First-principles data

At the DFT-r2SCAN level, NdAu3Al7 (R-3c) shows an electric field gradient (EFG) Vzz at gold nuclei of -6.41 ×10²¹ V/m², an electric field gradient asymmetry η at the gold nucleus of 0.79, an Au quadrupolar coupling magnitude of 84.8 MHz and a position of the highest-frequency peak in the gold NQR spectrum of 46.6 MHz.